* MgCdZnO3 (P3m1, No. 156): WC (remark: doubtful) direction-averaged hole mass mh (harmonic mean) 1.098 m0
* InScAlN3 (P3m1, No. 156), in the InGaAlN3 lattice: r2SCAN meta-GGA direction-averaged hole mass mh (harmonic mean) 0.656 m0
* YPaO4 (I41/amd): AM05 direction-averaged hole mass mh (harmonic mean) 1.107 m0
* ordered Mg0.2Zn0.8O (I-4m2, No. 119): AM05 direction-averaged hole mass mh (harmonic mean) 0.640 m0
* Ta2O5 (Pmm2, No. 25), -1.5% uniaxial deformation along [100]: GGA-PBEsol direction-averaged hole mass mh (harmonic mean) 1.872 m0
* spinel CdIn2O4 (Fd-3m, No. 227): PBE+D3(BJ) (remark: doubtful) direction-averaged hole mass mh (harmonic mean) 3.483 m0
* ordered HfS0.25Se1.75 (Cm, No. 8), +2.4% (100) biaxial strain: PBE+D3(BJ) direction-averaged hole mass mh (harmonic mean) 0.441 m0, strain energy per atom 10.67 meV atom⁻¹, average in-plane stress (tensile positive) 3.143 GPa
* LiPO2 (R-3m, No. 166): GGA-PBE direction-averaged hole mass mh (harmonic mean) 1.026 m0, GH 54.17 GPa, Young's modulus (Voigt–Reuss–Hill average) 139.3 GPa, elastic constant C11 230.4 GPa, elastic constant C12 86.36 GPa
* AuBiNF (P3m1, No. 156): optB88-vdW direction-averaged hole mass mh (harmonic mean) 1.469 m0
* ordered Sn0.5Si0.5O2 (Fmmm, No. 69): revPBE (remark: doubtful) direction-averaged hole mass mh (harmonic mean) 1.449 m0
* YSc4In3N8 (Pm), +2% biaxial strain in the (001) plane, other dimensions held: GGA-PBEsol direction-averaged hole mass mh (harmonic mean) 0.535 m0, strain energy per atom 13.22 meV atom⁻¹, average in-plane stress (tensile positive) 8.642 GPa
* YCl3 (P63/m), at 1 GPa: r2SCAN meta-GGA (remark: doubtful) direction-averaged hole mass mh (harmonic mean) 2.067 m0